{"formula": "InNb4S8", "sg": "P63/mmc", "xc": "r2SCAN meta-GGA", "electrons per atom (filled shells, In 5s)": 1.0, "band centre from the Fermi level (filled shells, In 5s) [eV]": -7.05, "electrons per atom (filled shells, In 5p)": 1.5, "electrons per atom (filled shells, Nb 4d)": 4.1, "electrons per atom (filled shells, S 3p)": 4.4, "band centre from the Fermi level (filled shells, S 3p) [eV]": -3.69}
{"formula": "BaDy2MnO5", "sg": "Pnma", "xc": "r²SCAN+U", "electrons per atom (filled shells, Ba 5p)": 5.9, "band centre from the valence band top (filled shells, Ba 5p) [eV]": -12.92, "electrons per atom (filled shells, Dy 5d)": 1.3, "band centre from the valence band top (filled shells, Dy 5d) [eV]": -4.19, "electrons per atom (filled shells, Mn 3d)": 5.2, "band centre from the valence band top (filled shells, Mn 3d) [eV]": -3.21}